Compound, Space group, Case, Theory, Remark, Shortest In–As bond at the As dislocation core [Å], "max. In-As bond length, As core [Å]", As-As bond length at the As core [Å]
cubic indium arsenide, F-43m, "90° partial dislocation of Shockley type, Burgers vector 1/6⟨112⟩, line along ⟨110⟩, glide plane (111), core structure: glide set, with the double-period reconstruction, dipole array with cores 21 Å apart", r2SCAN meta-GGA, not checked against measurements, 2.58, 2.77, 2.49